First-principles data

β-Cu2V2O7 (space group C2/c, monoclinic); DFT-r2SCAN; E_f -1.89 eV atom⁻¹
Nb16S (space group P4/mmm, tetragonal), without spin polarization; DFT-r2SCAN; E_f -0.03 eV atom⁻¹
TiSi2O6 (space group C2/c, monoclinic); DFT-r2SCAN; E_f -3.10 eV atom⁻¹
Ba3AlAs3 (space group Cmce, orthorhombic); DFT-r2SCAN; E_f -1.28 eV atom⁻¹
Hf2Zr8ZnSb5 (space group I422, tetragonal); DFT-PBEsol; E_f -0.70 eV atom⁻¹
La2GaGe2 (space group Immm, orthorhombic); r2SCAN+rVV10; E_f -0.80 eV atom⁻¹
BaSrZnWO6 (space group I-4), no spin; DFT-HSE06; E_f -2.49 eV atom⁻¹
LiInSi2O6 clinopyroxene; DFT-r2SCAN; E_f -2.65 eV atom⁻¹
HgCdTeS (space group I2_12_12_1, orthorhombic); r2SCAN+rVV10; E_f -0.40 eV atom⁻¹
Pt5CdSi (space group P4/mmm, tetragonal); DFT-r2SCAN; E_f -0.48 eV atom⁻¹
Ag32O15 (space group P-43m, cubic), without spin polarization; DFT-r2SCAN; E_f -0.14 eV atom⁻¹
La4Ir2Te (space group R-3m, rhombohedral); r2SCAN+D4; E_f -1.04 eV atom⁻¹
Ba3Ce2O7 (space group I4/mmm, tetragonal); DFT-r2SCAN; E_f -3.29 eV atom⁻¹
LiSn2Se3 (space group Immm, orthorhombic); r2SCAN+rVV10; E_f -0.69 eV atom⁻¹
TiSn7O16 (space group C2); r2SCANh; E_f -2.03 eV atom⁻¹
Ga4SnSb2Se (space group I-42m, tetragonal); DFT-r2SCAN; E_f -0.25 eV atom⁻¹